DFT results

C13H10N4O (P-1) | r2SCAN+rVV10 | mean Bader basin volume (C): 8.9 Å³ | mean Bader basin volume (H): 6.0 Å³ | mean Bader basin volume (O): 18.9 Å³ | mean Bader basin volume (N): 15.8 Å³
ZrNi4Rh (F-43m, #216) | r2SCAN meta-GGA | mean Bader basin volume (Zr): 12.2 Å³ | mean Bader basin volume (Ni): 11.6 Å³ | mean Bader basin volume (Rh): 17.1 Å³
Na2Al2Te3S (C2, #5) | r2SCAN+rVV10 | mean Bader basin volume (Na): 10.9 Å³ | mean Bader basin volume (Al): 7.3 Å³ | mean Bader basin volume (Te): 54.1 Å³ | mean Bader basin volume (S): 39.2 Å³
RbAg(SO4)2 (P-1, #2) | r2SCAN meta-GGA | mean Bader basin volume (Rb): 25.8 Å³ | mean Bader basin volume (Ag): 17.2 Å³ | mean Bader basin volume (S): 3.7 Å³ | mean Bader basin volume (O): 15.9 Å³